Bi₆Se₅Te (P3m1) | PBE+D3(BJ) | energy of formation -0.31 eV/atom